DFT results

r2SCANh run on Zn2ScTi2TaO10 [Pbcm] finished: calculated electronic band gap = 3.86 eV
DFT (r2SCAN) run on Hf4Si3As5 [Pm] finished: mean atomic volume = 17.9 A^3/atom